Computed values

The (31-2) surface of K2PaF7 in C2/c was studied in r²SCAN, where its γ<sub>surf</sub> equals 0.27 J m-2.